First-principles data

C15H11ClLiN3O4 in P-1, #2 by r²SCAN+rVV10 shifted to the HSE06 gap → real part of the refractive index at 589 nm with the electric field 52° off the b axis 1.54, real part of the refractive index at 589 nm with the electric field 43° off the b axis 2.02, index of refraction at 32° to the a-axis for a wavelength of 589 nm 2.12
NaLaBe2H8 (sodium lanthanum beryllium hydride) in P-3, #147 by r²SCAN shifted to the HSE06 gap → refractive index perpendicular to the c axis at 589 nm 1.94, index of refraction along c at a wavelength of 589 nm 1.89
BaFe2I8 (barium iron iodide) in C2/m, #12 by r²SCAN+U+rVV10 shifted to the HSE06 gap → index of refraction for b-polarized light (589 nm) 2.37, 589 nm index of refraction with vibration direction nearly normal to (001) 2.47, index of refraction at 5° to the a-axis for a wavelength of 589 nm 2.59
YGaF6 (yttrium gallium fluoride) in C2/m, #12 by r²SCAN+rVV10 shifted to the HSE06 gap → index of refraction for b-polarized light (589 nm) 1.46, refractive index at 21° from [001] at a wavelength of 589 nm 1.50, index of refraction at 32° to the a-axis for a wavelength of 589 nm 1.53
CsYFe2Cl8 (cesium yttrium iron chloride) in P-1, #2 by r²SCAN+U+rVV10 shifted to the HSE06 gap → real part of the refractive index at 589 nm with the electric field 55° off the b axis 1.78, index of refraction at 26° to the a-axis for a wavelength of 589 nm 1.79, 589 nm index of refraction with vibration direction nearly normal to (001) 1.81
PbPtPuO6 (lead platinum plutonium oxide) in P-31c, #163 by r²SCAN shifted to the HSE06 gap → refractive index perpendicular to the c axis at 589 nm 2.56, index of refraction along c at a wavelength of 589 nm 2.39
Rb2HoBiS4 (rubidium holmium bismuth sulfide) in P2/m, #10 by r²SCAN+rVV10 shifted to the HSE06 gap → 589 nm index of refraction with vibration direction nearly normal to (001) 2.44, index of refraction for b-polarized light (589 nm) 2.67, index of refraction at 4° to the a-axis for a wavelength of 589 nm 2.68
Ag2PbMgCl6 (silver lead magnesium chloride) in R3, #146 by r²SCAN shifted to the HSE06 gap+SOC → refractive index perpendicular to the c axis at 589 nm 2.00, index of refraction along c at a wavelength of 589 nm 1.97